DFT results

compound; method; shortest Si-C distance to the leaving ligand in the reactant [angstrom]; longest silicon-carbon distance to the departing ligand in the reactant [angstrom]; total Wiberg-Mayer bond order to the leaving ligand; relaxed force constant of the bond that breaks [N/m]; Q_Bader(L), L = leaving ligand, reactant geometry [e]; D_e (frozen fragment geometries) [kJ/mol]
gas-phase reaction SiCpF3 → SiF3 + Cp; PBE0-D3(BJ); 1.853; 3.522; 0.89; 293; -0.66; 403
the gas-phase reaction SiCpH3 → SiH3 + Cp; PBE0-D3(BJ); 1.904; 3.490; 0.94; 240; -0.68; 357